| Formula | Space group | System | Functional | Electronic DOS in a window of about ±0.2 eV centered on the Fermi energy [states/eV per atom] |
|---|---|---|---|---|
| 4Hb-tantalum diselenide | #194 | free-standing 2D crystal, number of layers: 2 | PBE+D3(BJ) | 0.671 |
| (100) TiIrSi2 surface | #31 | 7.9 Å thick film | r2SCAN | 0.531 |
| Ni2Cu3 | #166 | - | r2SCAN | 0.639 |
| (100) ZrTiN surface | #31 | 6.3 Å thick film | PBE | 0.997 |